Formula & Case & Theory & Remark & Result \\
\hline
amorphous InGaZnO4 of low density (5.53 g/cm³) & Zn atom (with a share of the trapped electrons; neighbours O at 1.94, 1.98 and 2.13 Å; nearest metal In at 2.52 Å; 2.7 Å from the defect) at an O vacancy holding one H (charge -1; as H on metal; the missing O was bonded to 1 In, 2 Ga and 1 Zn; nearest metals Ga at 1.8 Å, In at 2.5 Å, Ga at 2.5 Å, Zn at 2.7 Å and Zn at 2.9 Å) & HSE06 ΔSCF on r2SCAN geometries & not checked against measurements; a learned potential made the glass; it may ionize in a larger cell; metals trap two of the electrons, and in HSE06 such forms are almost never as stable as charge +1; includes a lasting rearrangement of the glass; without the cell's charged background, about 0.2 eV higher per unit of positive charge & core-electron binding energy shift ΔCEBE of Zn 2p from the Zn mean in the defect-free film -0.60 eV \\
amorphous In-Ga-Zn oxide (In:Ga:Zn = 1:3:2) & nearest metal to an H on metal at an O vacancy holding one H (charge -1; with two electrons trapped on metals) & LAK ΔSCF on r2SCAN geometries & not checked against measurements; a learned potential made the glass; without the cell's charged background, about 0.2 eV higher per unit of positive charge; some sites may ionize in a larger cell; some sites aren't minima in HSE06; some sites include a lasting rearrangement of the glass; most sites are probably less stable than at charge +1 & Zn 2p core-level shift (CLS) averaged over 6 Zn sites and referenced to the mean Zn binding energy in the defect-free film -0.07 eV; Zn 2p BE shift vs. the defect-free film's Zn mean (lowest of 6 Zn sites) -0.45 eV; shift in Zn 2p core-electron binding energy (ΔCEBE) from the Zn average of the film without defects, maximum of 6 zinc sites 0.16 eV \\